## Mo₂W (Fmmm, No. 69)
WC results
density of electronic states g(E) within roughly 0.2 eV on either side of the Fermi level: 0.550 states/eV per atom
average Fermi velocity: 7.576 10⁵ m/s

## ordered GaSe₀.₅S₀.₅ (P6̄m2, No. 187), Si_Ga defect (next to 1 Ga and 3 Se), 1 in 16
LDA results
calculated maximum bandgap in the neighbourhood of the Fermi energy: 0.759 eV
calculated energy separation between the highest filled and lowest empty states: 0.000 eV

## ordered FeS₀.₅Se₀.₅ (P4mm, No. 99), two-dimensional (2D) nanosheet, 1 layer
rev-vdW-DF2 results
remark: doubtful
electron work function: 4.58 eV

## ZrHf₂S₄Se₂ (Cm, No. 8)
PET-OMat-S+D3(BJ) (machine-learned potential) results
V/N: 22.6 Å^3/atom

## Hf₂GeSiO₈ (I4̄, No. 82), N_O defect (next to 1 Ge), 12.5% N
r2SCAN results
total spin moment ms of the cell: 1 μ_B
maximum local spin moment: 0.579 μ_B

## Hf₄C₃N (R3̄m, No. 166), (112̄0) surface, 8.2 Å film
PBEsol results
electron work function: 3.68 eV

## MnO (R-3m), neutral O vacancy, 28-atom cell
r2SCAN results
average outward displacement of the defect's nearest neighbors: -0.064 Å
largest displacement magnitude among host-lattice atoms: 0.064 Å

## ilmenite-type lithium niobate, (0001) surface, 4.7 Å film
MACE-MPA-0+D3(BJ) (machine-learned potential) results
surface formation energy: 0.68 J/m2

## AlGa₂PAs₂ (P3m1, No. 156), (112̄0) surface, 4.0 Å film
LDA results
electron affinity (EA): 3.84 eV

## ordered AlP₀.₅As₀.₅ (P3m1, No. 156)
PBEsol results
V/N: 21.7 Å^3/atom

## SnAgLi₂ (F4̄3m, No. 216), (110) surface, 7.0 Å film
PBEsol results
remark: doubtful: it includes the strain energy of another functional's geometry
surface formation energy: 0.82 J/m2

## scheelite-type RbTcO4 (I41/a), (001) surface, 9.8 Å film
LDA results
electron affinity (EA): 4.23 eV